potassium permanganate (P2₁/c); r2SCAN+rVV10; total magnetic moment per atom: 0.00 μB per atom